Calculated properties

Sc3SiC [Pm-3m]
functional: MACE-MPA-0 (machine-learned potential)
elastic Debye temperature: 624.3 K

CrRh2 [Cmcm]
functional: PBEsol
elastic Debye temperature: 530.0 K

Sc5GaN6 [P2/m]
functional: PBEsol
elastic Debye temperature: 813.3 K

Sc2AlSiGe [Imm2]
functional: HSE06
elastic Debye temperature: 483.2 K

ScInZr2N4 [Cmmm]
functional: PBEsol
elastic Debye temperature: 644.2 K

GeGa2O4 [Ama2]
functional: PBEsol
elastic Debye temperature: 305.0 K

Li4CuNI2 [Immm]
functional: PBEsol
elastic Debye temperature: 255.6 K

La3P2S [Immm]
functional: PBEsol
elastic Debye temperature: 329.4 K

LaIrPt [P-6m2]
functional: PBEsol
elastic Debye temperature: 214.2 K

HgZn2S3 [R3m]
functional: LDA
elastic Debye temperature: 254.7 K

Mn2FeAl [F-43m]
functional: PBEsol
remark: doubtful
elastic Debye temperature: 501.7 K

YTeF [Cmcm]
functional: PET-MAD-S 1.6 (machine-learned potential)
elastic Debye temperature: 260.2 K

NaLiIn2O4 [I-4]
functional: MACE-MPA-0 (machine-learned potential)
elastic Debye temperature: 304.0 K

HfPSe [Immm]
functional: PBEsol
elastic Debye temperature: 386.2 K

MoRu2Ag [P4/mmm]
functional: PBEsol
elastic Debye temperature: 367.4 K

CsRbNa2S2 [P4mm]
functional: PBEsol+D4
elastic Debye temperature: 211.0 K

Nb10CoRh [C2/m]
functional: SevenNet-l3i5 (machine-learned potential)
elastic Debye temperature: 216.3 K

Mg2CdZnS4 [P3m1]
functional: PBEsol
elastic Debye temperature: 288.9 K

ScZr4Zn [Cmmm]
functional: PBEsol
elastic Debye temperature: 261.2 K

YRhH6 [R-3m]
functional: PBEsol
elastic Debye temperature: 518.0 K

Li2H4O2BrI [Pmm2]
functional: LDA
elastic Debye temperature: 289.5 K

K2TeBr4I2 [I4/m]
functional: HSE06
elastic Debye temperature: 101.6 K

HfAuAl [P63/mmc]
functional: PET-OMat-S (machine-learned potential)
elastic Debye temperature: 262.8 K

Li2Al2S3Se [C2]
functional: PET-OMat-S+D3(BJ) (machine-learned potential)
elastic Debye temperature: 363.8 K